Br2OSn2 (C2/m) was studied in r2SCAN+rVV10, where its hole effective mass along [010] equals 0.19 mₑ, its mh at 16° to [001] equals 1.8 mₑ and its hole effective mass at 16° from the a* axis equals 10 mₑ. Within r2SCAN+rVV10, BaBi2CdMg (P3m1) is found to have an effective mass of holes in the a–b plane of 0.23 mₑ and a hole effective mass along the c axis of 0.51 mₑ. BiCaNO5 (Imm2) was studied in r2SCAN+rVV10, where its hole effective mass along [010] equals 3.3 mₑ, its effective mass of holes in the a direction equals 3.8 mₑ and its hole effective mass along the c axis equals 19 mₑ. Within DFT (r2SCAN), TaAsO4 (Pnna) is found to have an effective mass of holes in the a direction of 2.0 mₑ, a hole effective mass along the c axis of 4.9 mₑ and a hole effective mass along [010] of 13 mₑ.